Calculated properties

| Crystal | Space group | Theory | E<sub>f</sub> [eV/atom] |
|---|---|---|---|
| Hf<sub>5</sub>TiC<sub>5</sub> | C2/m, no. 12 | r2SCAN meta-GGA | -0.94 |
| La<sub>4</sub>CuP<sub>4</sub>O | Cm, no. 8 | r²SCAN+rVV10 | -1.85 |
| ZrCoPdIn | F-43m | DFT (PBEsol) | -0.46 |
| In<sub>3</sub>Ge<sub>2</sub> | P2<sub>1</sub>/m, no. 11 | r2SCAN meta-GGA | 0.01 |
| ordered Hg<sub>0.5</sub>Cd<sub>0.5</sub>O | C2/m, no. 12 | r²SCAN+rVV10 | -0.89 |
| VPd5Se | P4/mmm | DFT (PBEsol) | -0.21 |
| Pd<sub>8</sub>AuAl<sub>2</sub> | C2/m, no. 12 | r2SCAN meta-GGA | -0.50 |
| BaMnFe<sub>4</sub>O<sub>8</sub> | P31c, no. 159 | r²SCAN+U | -1.95 |
| Ba4SnC3 | C2/m | r2SCAN meta-GGA | -0.32 |
| Co4Pd | R-3m | r²SCAN+rVV10 | 0.08 |
| Hg<sub>4</sub>SiO<sub>4</sub> | C2/c, no. 15 | r²SCAN+rVV10 | -1.20 |
| BaCo2SnN2 | Pmmn | r2SCAN meta-GGA | -0.09 |